| Crystal | Method | Valence-band edge of ScAlN2 above that of KNbO3 [eV] | Conduction-band edge of ScAlN2 above that of KNbO3 [eV] |
|---|---|---|---|
| film of orthorhombic ScAlN2(110) [wurtzite (10-10)] on orthorhombic KNbO3(010) | r2SCAN+rVV10 with HSE06 band edges | 2.72 | 3.64 |